Calculated properties

When the lanthanum–tungsten complex (La_Hf–W_Hf) in monoclinic HfO2 (P21/c) (charge +2, spin 1/2, about C1 symmetry, nucleus: O with 1 O at 2.09 Å and 4 Hf at 2.19 to 2.56 Å, with the most spin) is calculated with HSE06, the smallest-magnitude principal value of the ¹⁷O hyperfine tensor is 8.38 MHz, the oxygen-17 hyperfine interaction tensor eigenvalue with the middle absolute value is 9.45 MHz, the ¹⁷O A-tensor eigenvalue of largest magnitude is -237 MHz and the core-polarization contribution to the ¹⁷O isotropic hyperfine coupling constant is 70.5 MHz.